Simulation summary

Compound; Space group; Case; Theory; Remark; Result; experiment
cubic Ag3Cd; Pm-3m; -; DFT (LDA); -; "electronic density of states near the Fermi level (within about 0.2 eV) 0.260 states/eV per atom; Fermi-surface average of vF 12.78 10⁵ m/s"; -
monoclinic AsNO; Cc; -; DFT-PBEsol; -; Debye temperature derived from elastic moduli 339.2 K; -
beta-SnS; -; -0.8% uniaxial strain along [010]; HSEsol; -; calculated band gap 0.5 eV; unstrained SnS (orthorhombic distorted rocksalt): band gap 1.1 eV
NiAs-type MgSe; -; -; PET-OMat-S (machine-learned potential); -; volume per atom 21 Å3/atom; -
Zn5MnPt6; Immm; -; SevenNet-0 (machine-learned potential); not the ground state; minimum optical phonon frequency ω_min at the Γ point (imaginary modes negative) 53.94 cm⁻¹; -
tetragonal RhAl2Cu2; P4/m; -0.5% biaxial strain in the (001) plane; LDA+SOC; -; electronic density of states near the Fermi level (within about 0.2 eV) 0.408 states/eV per atom; -
Na9NTe3; Pm-3m; -; WC; -; calculated band gap 0.7 eV; -
MnFeCoNi; Pmm2; on the lattice of MnFePtNi; DFT-PBEsol; -; calculated band gap 0.0 eV; -